Crystal & Case & Theory & Remark & F 1s binding energy (referenced to the vacuum level of the adsorbate-free surface, calibrated to one measured line) [eV] \\
\hline
amorphous HfO$_{2}$ with 6.7 F atoms/nm² & F atom (bonded to Cl; F-Cl 1.70 Å) of intact adsorbed ClF3, θ = 0.84 nm⁻² & PBEsol ΔSCF on r2SCAN+rVV10 geometries & its lab check passed, but had no case like this; one small patch, and a learned potential made the glass; the surface is metastable, as it has a lower form; partly dissociated, with a bond stretched by over 18%; at best metastable, as a reacted form is lower; less sure, as electrons probably drifted into a level that the hole pulls down & 690.45 \\